Calculated properties

Crystal & Symmetry & System & Theory & Remark & E$_{f}$ [eV] \\
\hline
Li$_{2}$PdTeO$_{6}$ & R3 & neutral missing O atom (site 1 of 2), supercell size: 40 atoms, reference: pure elements & DFT-LDA & doubtful: it includes the strain energy of another functional's geometry & 2.81 \\
CsBeBr$_{3}$ & C2/m & neutral missing Be atom, supercell size: 40 atoms, reference: pure elements & hybrid DFT (HSE06) & doubtful: it includes the strain energy of another functional's geometry & 4.60 \\